DFT results

FrSnTe3 (P-1), (001) surface, 7.1 Å film by MS0 (remark: doubtful: it includes the strain energy of another functional's geometry) => surface energy σ 0.2 J m-2
Ti3VCN3 (R3m), (11-20) slab, 4.4 Å slab by HSE06 (remark: doubtful: it includes the strain energy of another functional's geometry) => surface energy σ 3.1 J m-2